DFT results

A Ga atom (bonded to 4 O; 3.47 Å from the defect) at an O vacancy holding one H (charge -1; as H on metal; the missing O was bonded to 3 Ga; nearest metals Ga at 1.5 Å, Ga at 1.7 Å, Ga at 1.9 Å, Ga at 3.3 Å and Ga at 3.5 Å) in amorphous Ga-Zn-O with Ga:Zn = 5:1 was studied in DFT-r2SCAN (remark: such values missed their lab check; a learned potential made the glass; metals trap two of the electrons, and in HSE06 such forms are almost never as stable as charge +1), where its ⁷¹Ga quadrupolar coupling constant C_Q equals -18.5 MHz and its electric-field-gradient (EFG) asymmetry η equals 0.32.
Within r2SCAN with semicore states, a Ga atom (bonded to 4 O at 1.82 to 1.89 Å) (the lower in coupling of 2 such) in amorphous In-Ga-Zn-O (In:Ga:Zn = 1:2:1) (quenched sample no. 2, free of defects) (remark: such values missed their lab check; a learned potential made the glass) is found to have a ⁷¹Ga quadrupolar coupling constant C_Q of -14.1 MHz.